Calculated properties

HSE run on wurtzite GaN (space group No. 186), defect pair of a Fe dopant on a Ga site and Be in an interstitial position, charge +2, spin 5/2, about Cs symmetry, nucleus: Be with 3 N at 1.66 to 1.67 Å and 6 Ga at 2.26 to 2.61 Å, part of the defect, 3.75 Å from the atom with the most spin finished: isotropic ⁹Be hyperfine coupling a = -1.10 MHz, axial ⁹Be hyperfine coupling b (A∥ = a + 2b) = -0.27 MHz, quadrupole coupling eQVzz/h of ⁹Be = 1.81 MHz, field-gradient asymmetry η = 0.08, net spin on the atom (in its Voronoi cell) = 0.016 electrons, net s spin on the atom (in its PAW sphere) = 0.004 electrons
binary-encounter-Bethe (BEB) theory on G0W0 levels//ωB97X-D3(BJ) run on gaseous nPrCOOH, name: butyric acid (remark: this method missed its lab check) finished: peak total electron-impact ionization cross section = 13.6 Å²
r2SCAN on HSE06 geometries run on monoclinic ZrO2, S dopant on an O site, charge +3, spin 1/2, on the O site with 3 Zr at a mean 2.09 Å, about C1 symmetry, nucleus: Zr with 6 O at 2.03 to 2.30 Å and 1 S at 2.98 Å, 2.98 Å from the atom with the most spin (remark: this charge is never the stable one; the isotropic part is numerically unsure by about 3 MHz; the isotropic part lacks core polarization; in a test radical the isotropic part was over 25% off the all-electron value) finished: isotropic ⁹¹Zr hyperfine coupling a = -1.48 MHz
HSE06 ΔSCF on r2SCAN+rVV10 geometries run on Si0.5Ge0.5(100)-(2×1), with one Cl on each dimer atom, surface Si atom (bonded to Cl and 2 Si, and to C of the adsorbate; 2.0 Å below the adsorbate-free surface's top heavy atom) beside reacted C2H4 (inserted into a surface Ge-Si bond), coverage 0.82 per nm² (remark: one random arrangement of the alloy; other products may be lower) finished: core-level Si 2p3/2 binding energy (from the vacuum level of the adsorbate-free surface, calibrated to one measured line) = 106.19 eV, core-level Si 2p3/2 binding-energy shift (relative to the substrate's own line) = 0.75 eV